First-principles data

formula; theory; remark; log10 of the backward rate constant in site⁻¹ s⁻¹ at 300 °C and unit coverages; log₁₀ of the surface reaction probability per collision from the gas phase at 300 °C
elementary step Ni(CO)4* → Ni(CO)3* + CO* on NiAl(110) with mixed Al/Ni termination; harmonic transition-state theory on RPBE//rev-vdW-DF2; no saddle was found on the path; 9.0; -1.1